Calculated properties

r2SCAN+U predicts that Mn5O8 (space group C2/m) has an electron mass (at 13° from the normal to the ab plane) of 1.4 m_e, an electron mass (along b) of 1.9 m_e and an electron mass (at 13° from a) of 3.8 m_e.

r2SCAN gives TlAlGeO₄ (space group P31c) an electron mass (in the ab plane) of 0.85 m_e and an electron mass (along c) of 0.78 m_e.

r2SCAN+rVV10 gives Cs₂NiAs₂ (space group Cmcm) an electron mass (along a) of 0.58 m_e, an electron mass (along c) of 0.83 m_e and an electron mass (along b) of 0.99 m_e.

r2SCAN gives Li₃BS₃ (space group Pnma) an electron mass (along b) of 1.1 m_e, an electron mass (along c) of 2.3 m_e and an electron mass (along a) of 2.8 m_e.